Calculated properties

With r2SCAN, we obtain for trigonal Pt2IrTi3Si3 (No. 156) (remark: doubtful: the average over energy may be far from the value at the Fermi level itself, and can even change the other way) a density of states within about 0.2 eV of the Fermi level of 0.484 states/eV per atom. With HSE06, we obtain for tetragonal ordered Sr2Zn0.5Cd0.5Sn2OS6 (No. 81) a formation energy of -1.3 eV per atom. With PET-OMat-S (machine-learned potential), we obtain for tetragonal Zn3FeLu4 (No. 123) a volume of 20 Å³ per atom. Calculations on monoclinic NbSr2N3 (No. 15) ((001) biaxial strain, ε∥ = +2%, ε⊥ = 0) with HSE06 yield a theoretical smallest direct gap of 3.458 eV, an energy relative to the unstrained cell of 7.017 meV/atom and a mean in-plane stress, positive in tension of 3.275 GPa. With WC, we obtain for cubic PdMo (No. 221) a density of states within about 0.2 eV of the Fermi level of 1.725 states/eV per atom and a mean Fermi velocity of 3.379 10⁵ m/s. Calculations on tetragonal LiAu2Sb (No. 123) with PBEsol (remark: without LO-TO splitting) yield a highest zone-center phonon frequency of 362 cm⁻¹. With PBEsol, we obtain for alpha-sodium monouranate (remark: without LO-TO splitting) a highest zone-center phonon frequency of 747 cm⁻¹. Calculations on orthorhombic SrBF5 (No. 31) with HSE06 yield a theoretical smallest direct gap of 10.10 eV and a median energy of the optical transitions of 19.93 eV. Calculations on orthorhombic Hg7O3Cl2 (No. 57) ((001) in-plane biaxial strain of +2%) with HSE06 yield a theoretical smallest direct gap of 1.901 eV, an energy relative to the unstrained cell of 4.131 meV/atom and a mean in-plane stress, positive in tension of 1.384 GPa. With r2SCAN+D3(BJ), we obtain for monoclinic ordered GeS0.8Se1.2 (No. 12) (remark: doubtful: the gap is so narrow that the bands may be inverted) a mean electron effective mass of 0.31 electron masses. With PBEsol, we obtain for tetragonal Mn2BaSi2 (No. 139) a volume of 19 Å³ per atom. Calculations on Bi2Sn3Sb6 (R3m) with vdW-DF-cx yield a density of states within about 0.4 eV of the Fermi level of 0.385 states/eV per atom. Calculations on monoclinic ordered GaInSe1.5Te1.5 (No. 10) with vdW-DF3-opt1 (remark: doubtful: it relaxed to a cell whose proportions differ from the given one's by over 8%) yield a formation energy of -0.3 eV per atom. Calculations on tetragonal Al9NiRu2Ta4 (No. 99) ((001) in-plane biaxial strain of -4.5%) with MGGAC yield a density of states within about 0.4 eV of the Fermi level of 0.536 states/eV per atom. With HSE06, we obtain for alpha-cadmium diphosphide ((100) in-plane biaxial strain of +1%) a theoretical band gap of 2.2 eV. Experimentally, unstrained CdP2 (phase not stated) has a band gap of 2.02 eV. With HSE06, we obtain for orthorhombic BiTaLi6O8 (No. 42) (-3% uniaxial deformation along [010]) (remark: doubtful) a hole mass (harmonic mean over directions) of 2.762 m_e.